At the rev-vdW-DF2 level, the reaction N(CH3)2* → CH3NCH2* + H* on Si-terminated Mo3Si(110) precovered with 11.8 Si per nm² (1.35 nm² cell) (remark: this method missed its lab check on clean surfaces' barriers; the barrier may be too low, as DFT didn't follow the whole path) shows an energy of the transition state less that on the clean surface, both relative to the gas of 0.40 eV.
At the ωB97X-D3(BJ) level, the gas-phase transfer of the allyl ligand from CpMo(CO)2(allyl) to AlH(CH3)2, yielding CpMo(CO)2H and Al(CH2CHCH2)(CH3)2 shows a Mo-H distance (new bond in the first product) of 1.67 Å, a Mo-H Mayer bond order (new bond in the first product) of 0.80, a Hirshfeld charge on the Mo in the first product of 0.36 e, a Al-C distance (new bond in the second product) of 2.00 Å, a Al-C Mayer bond order (new bond in the second product) of 1.48 and a Hirshfeld charge on the Al in the second product of 0.49 e.
At the DFT (r2SCAN) level, Li diffusion by exchange with a vacancy in Ti (P63/mmc) (substituting for Ti, as a complex with a vacant Ti site) (remark: a structure wasn't relaxed in its final electronic state) shows a magnetic moment of Li (in the lowest state) of 0 μB, a relaxation volume (in the lowest state) of -6.3 Å³ and a shortest Li-Ti distance (in the lowest state) of 2.85 Å.
At the rev-vdW-DF2 level, Rh_6/SiO2(101) (α-cristobalite, 2.4 OSiMe3 nm⁻², 2.4 OH nm⁻²) (lowest total energy among the structures sampled, no cluster-surface reaction) (remark: the same calculation in r2SCAN+rVV10 missed its lab check; may include a change of the surface itself; an atom lies within the surface; rests on an intact structure that is metastable against reacting with the surface; a cluster reacted with the surface in this method; the flat form isn't level) shows an energy to split into adsorbed clusters of 3 and 3 atoms of 4.00 eV.
According to DFT (r2SCAN), interstitial Ag in borosilicate glass at 4 B : 15 Si (charge state q = 0, lowest-energy site per supercell, averaged over supercells) (remark: the glass is a bond-switching model) has a Bader charge of Ag of 0.09 e and a net spin moment of 1 μB.
At the r2SCAN+rVV10//rev-vdW-DF2 level, the reaction Cu(acac)2* + H* → Cu(acac)* + Hacac* on Al/Cu-terminated η2-CuAl(001) (axes b < c < a) (Hacac: acetylacetone (enol), acac: acetylacetonate) (remark: the same calculation in rev-vdW-DF2 missed its lab check; the path's real top is probably higher; only an estimate, as no saddle converged) shows an activation barrier from the separately adsorbed reactants of 1.74 eV.
At the rev-vdW-DF2 level, the reaction Ru(C6H6)(tmm)* → Ru(C6H6)* + tmm* on Ru(0001) precovered with 10.1 H per nm² (1.59 nm² cell, tmm: trimethylenemethane) (remark: this method missed its lab check on clean surfaces' barriers; the barrier may be too high, as the path starts above the reactants' lowest state; the search may have missed a lower arrangement of the layer; the path may rise further; any barrier to entering the layer is left out; only an estimate, as no saddle converged) shows an energy of the transition state relative to the gas-phase reactant of -0.68 eV.
At the harmonic transition-state theory on r2SCAN+rVV10//rev-vdW-DF2 level, the reaction Co(EtCp)2* → Co(cyclo[C(CHCH3)CHCHCHCH])(EtCp)* + H* on Si-terminated CoSi2(111) precovered with 4.7 I per nm² (1.49 nm² cell) (remark: the same calculation in rev-vdW-DF2 missed its lab check on clean surfaces' barriers; includes a transfer of charge that depends on the cell, and is probably overstated; may be too fast, as any rise to the separated fragments isn't counted) shows a log10 of the forward rate constant in s⁻¹ (200 °C) of 2.4, a log10 of the forward rate constant in s⁻¹ (300 °C) of 4.3 and a log10 of the forward rate constant in s⁻¹ (400 °C) of 5.6.
At the LAK with a full core hole on r2SCAN geometries level, an O atom (neighbours Ga at 1.90 Å (which has 4 O), Ga at 1.92 Å (4 O), Zn at 1.98 Å (4 O), In at 2.39 Å (6 O)) in a-InGaZnO4 obtained at a quenching rate of 3 K ps⁻¹ (defect-free quenched configuration #8, spectral broadening 1 eV, measured ZnO peak used as the energy calibration standard) (remark: such values missed their lab check; a learned potential made the glass) shows an onset of the O K-edge absorption (where the cross-section reaches 0.25 Mb) of 533.10 eV, a centroid of the O K-edge absorption (over 528 to 548 eV) of 538.50 eV, a peak energy of the O K-edge absorption (1st of 2 peaks) of 534.9 eV and a peak energy of the O K-edge absorption (2nd of 2 peaks) of 538.2 eV.
At the LAK on r2SCAN geometries level, an O atom (bonded to 1 Ga and 3 Zn at 1.83 to 2.04 Å) in a-Ga-Zn-O (cation ratio Ga:Zn = 1:5) (melt-quench model no. 6, without defects) (remark: such values missed their lab check; a learned potential made the glass) shows a quadrupole coupling C_Q of ¹⁷O of 2.65 MHz.
According to hybrid DFT (HSE06), a Fe-on-La substitution in hexagonal La2O3 (charge +3, spin 2, about C1 symmetry, nucleus: Fe with 4 O at 1.70 to 1.73 Å, part of the defect and with the most spin) (remark: transition-metal guests' couplings missed their lab check; this charge is never the stable one; a lower, rearranged state exists; the orbital term is left out, and may be large) has a principal ⁵⁷Fe hyperfine value (smallest in size) of -8.10 MHz, a principal ⁵⁷Fe hyperfine value (middle in size) of -8.64 MHz, a principal ⁵⁷Fe hyperfine value (largest in size) of -12.2 MHz and a core-polarization part of the isotropic ⁵⁷Fe hyperfine coupling of -21.0 MHz.
According to hybrid DFT (HSE06), an N vacancy with 2 H atoms added near the interface between Al2SiO5 and GaN(0001) (at a depth of 1.5 Å in GaN, measured from interface 1 between its Ga face (0001) and Al2SiO5) (remark: one site in one model; this method missed its lab check) has an isotropic Ga-69 hyperfine coupling of the atom with the most spin (charge state +2) of 3486.7 MHz.
At the ωB97X-D3(BJ) level, gaseous SePhCl⁺ (doublet, cation of: chloro(phenyl)selenium) shows a zero-point energy of 2.530 eV.
According to r2SCAN+rVV10 on rescaled r2SCAN geometries, interstitial Br (Br(i)) diffusion in CoSi (P213) (via a kick-out step in which Br replaces a lattice Co atom) (remark: not checked against measurements; the small cell strains the interstitial, raising its energy; the small cell strains the saddle, raising its energy; an unconverged hop may be higher) has a migration barrier for diffusion in three dimensions (without zero-point energy) of 1.02 eV and a migration barrier for diffusion in three dimensions (with zero-point energy from r2SCAN) of 1.01 eV.
At the r2SCAN+rVV10//rev-vdW-DF2 level, Cl adsorbed on the Al/Co-terminated (110) surface of CoAl with 6.6 preadsorbed H atoms per nm² (A = 0.91 nm²) (remark: the same calculation in rev-vdW-DF2 missed its lab check on clean surfaces; the slab's lower magnetic state isn't used) shows an adsorption energy (negative if bound) of -3.82 eV and a change in adsorption energy from the clean surface (positive if weaker) of 0.17 eV.
According to PBEsol ΔSCF on r2SCAN+rVV10 geometries, a surface Si atom (bonded to 3 Si, and to C of the adsorbate; 1.0 Å below the adsorbate-free surface's top heavy atom) beside intact adsorbed acetylacetone (enol) on bare Si(111), with adatoms and rest atoms (2×2) (adsorbate coverage of 0.65 per nm²) (remark: the real surface's full reconstruction is left out; at best metastable, as a reacted form is lower) has a core-level Si 2p3/2 binding energy (from the vacuum level of the adsorbate-free surface, calibrated to one measured line) of 104.30 eV and a core-level Si 2p3/2 binding-energy shift (relative to the substrate's own line) of 0.07 eV.